r2SCAN meta-GGA run on ordered Sn0.4Ge0.6Te [R-3m, no. 166] finished: a = 4.326 Å, length of lattice vector c = 53.27 Å, crystal density = 6.309 g/cm³, average nearest-neighbour interatomic distance = 3.051 Å
HSE06 hybrid DFT run on Al3Ga3InAs7 [R3m, no. 160], -1.5% biaxial strain in the (0001) plane finished: a = 3.998 Å, length of lattice vector c = 70.26 Å, crystal density = 4.760 g/cm³, average nearest-neighbour interatomic distance = 2.458 Å, shortest In–neighbor distance in the first coordination shell = 2.548 Å, longest In bond length in the first coordination shell = 2.628 Å